Simulation summary

ordered Cd<sub>0.5</sub>Hg<sub>0.5</sub>S [P2<sub>1</sub>]; DFT (r2SCAN); total energy with respect to the Pna21-ordered phase -0.375 meV/atom
BeZnTe2 [Cm]; hybrid DFT (HSE06) (remark: doubtful: it includes the strain energy of another functional's geometry); total energy with respect to the Pna21-ordered phase 28.02 meV/atom